Calculated properties

TcSn$_4$Ti$_{14}$HfO$_{40}$ (P$\bar{1}$)
functional: DFT (r2SCAN)
calculated energy band gap: 1.45 eV

Al7Te8I5 (P1)
functional: hybrid DFT (HSE06)
calculated energy band gap: 2.70 eV

K2Na4Sr12O15 (P-3m1)
functional: vdW-DF-cx
calculated energy band gap: 0.18 eV

Hf$_8$Si$_8$PSe$_3$S$_4$ (P4mm)
functional: DFT (r2SCAN)
calculated energy band gap: 0.00 eV

Fe2GeO4 (Fd-3m)
functional: hybrid DFT (HSE06)
calculated energy band gap: 2.17 eV
lab value: optical gap = 2.3 eV (spinel, single crystal, approximate, optical absorption edge)

GaNi$_2$Si$_3$ (Pn$\bar{3}$m)
functional: DFT (r2SCAN)
calculated energy band gap: 0.00 eV

AlGaAs$_2$ (P4$_1$2$_1$2)
functional: hybrid DFT (HSE06)
calculated energy band gap: 1.66 eV

SnCaAs$_2$ (I$\bar{4}$2d)
functional: DD-r2SCANH with spin-orbit coupling
calculated energy band gap: 1.65 eV

PtZnTe$_4$ (P2/m)
functional: hybrid DFT (HSE06)
calculated energy band gap: 0.00 eV

GdSc3S6 (P21/m)
functional: hybrid DFT (HSE06)
calculated energy band gap: 1.43 eV

Ga$_2$GeO$_5$ (Pbam)
functional: hybrid DFT (HSE06)
calculated energy band gap: 2.93 eV

trigonal Ce₈BiTh₃O₂₄ (#156)
functional: hybrid DFT (HSE06)
calculated energy band gap: 0.89 eV

Cd$_2$PmF$_7$ (P6$_3$/mmc)
functional: r2SCAN+rVV10
remark: 4f levels left out
calculated energy band gap: 4.34 eV

Mg3AsN (Ibca)
functional: DFT (r2SCAN)
calculated energy band gap: 0.00 eV

PaMg$_2$N$_3$ (C2/m)
functional: hybrid DFT (HSE06)
calculated energy band gap: 3.16 eV

SrO$_3$ (Aea2)
functional: hybrid DFT (HSE06)
calculated energy band gap: 4.48 eV

Sb$_2$Te$_2$S (R$\bar{3}$m)
functional: r2SCAN+rVV10
calculated energy band gap: 0.28 eV

K7Hg4TlTe4 (P-43m)
functional: hybrid DFT (HSE06)
calculated energy band gap: 1.59 eV

Ca$_2$O$_5$S (P2$_1$/c)
functional: r2SCANh
calculated energy band gap: 5.81 eV

CuAg$_3$S$_3$ (P6$_3$/m), nonmagnetic calculation
functional: DFT (r2SCAN)
calculated energy band gap: 0.00 eV

Cu$_2$Li$_2$SiTe$_3$Se (Pmn2$_1$)
functional: HSE06 with spin-orbit coupling
calculated energy band gap: 1.50 eV

PbSiO$_4$ (I4$_1$/amd)
functional: DD-r2SCANH with spin-orbit coupling
calculated energy band gap: 2.64 eV

GdHf16Ta(CN2)9N18 (P3)
functional: hybrid DFT (HSE06)
calculated energy band gap: 3.53 eV

CaLiK$_3$Cl$_6$ (R$\bar{3}$c)
functional: hybrid DFT (HSE06)
calculated energy band gap: 6.72 eV

HfMg$_4$O$_6$ (C2)
functional: hybrid DFT (HSE06)
calculated energy band gap: 6.66 eV

NdP$_2$ (P2$_1$/c)
functional: hybrid DFT (HSE06)
remark: 4f levels left out
calculated energy band gap: 0.00 eV

Be$_3$CdSe$_4$ (Pna2$_1$)
functional: r2SCAN+rVV10
calculated energy band gap: 3.24 eV

corundum (Al$_2$O$_3$)
functional: GW (G0W0@r2SCAN)
calculated energy band gap: 9.64 eV
lab value: band gap = 8.7 eV (α, single crystal)

AlFe$_2$N$_3$ (P3m1)
functional: r2SCAN+rVV10
calculated energy band gap: 0.68 eV

Pt$_4$NaCs$_7$Br$_8$Cl$_{16}$ (Cmm2)
functional: HSEsol
calculated energy band gap: 2.82 eV

IrCa$_3$NaO$_6$ (R$\bar{3}$c)
functional: hybrid DFT (HSE06)
calculated energy band gap: 1.40 eV

RhBi$_8$Ag$_7$Cs$_{16}$Br$_{48}$ (I4/m)
functional: HSEsol
calculated energy band gap: 1.81 eV